DFT results

crystal  space group  theory  result
La₃Pd₇Cu₂  R-3m  r²SCAN  interband ε2 (3 eV) 16; interband ε2 (5 eV) 7.6
Zr₉Pt₁₁  I4/m  r²SCAN  interband ε2 (0.5 eV) 87; interband ε2 (0.75 eV) 60; interband ε2 (1 eV) 41; interband ε2 (1.25 eV) 31; interband ε2 (1.5 eV) 24; interband ε2 (2 eV) 17
Ca₂AgGe₃  Fmmm  r²SCAN  interband ε2 (0.5 eV) 12; interband ε2 (0.75 eV) 16; interband ε2 (1 eV) 18; interband ε2 (1.25 eV) 13; interband ε2 (1.5 eV) 13; interband ε2 (2 eV) 16
PuAuBi₂  P4/nmm  r²SCAN+rVV10  interband ε2 (0.5 eV) 82; interband ε2 (0.75 eV) 59; interband ε2 (1 eV) 40; interband ε2 (1.25 eV) 35; interband ε2 (1.5 eV) 25; interband ε2 (2 eV) 25